Computed values

underdense amorphous InGaZnO<sub>4</sub> of density 5.24 g/cm³, Zn atom (bonded to 4 O; to 5 O without the defect; 2.60 Å from the defect) at interstitial H (charge -1; as a hydroxyl; nearest metals In at 2.6 Å, Zn at 2.6 Å, Ga at 3.0 Å, Ga at 3.0 Å and Ga at 3.1 Å)
functional: LAK on r2SCAN geometries
remark: such values missed their lab check; a learned potential made the glass; metals trap two of the electrons, and in HSE06 such forms are almost never as stable as charge +1
zinc-67 quadrupolar coupling C_Q: 11.1 MHz